DFT results

- InGaZnO4 (amorphous), O atom (bonded to 2 In and 2 Zn at 1.99 to 2.22 Å), defect-free quenched configuration #4: r2SCAN (remark: such values missed their lab check; a learned potential made the glass) ¹⁷O QCC (C_Q) 1.88 MHz, quadrupolar asymmetry 0.76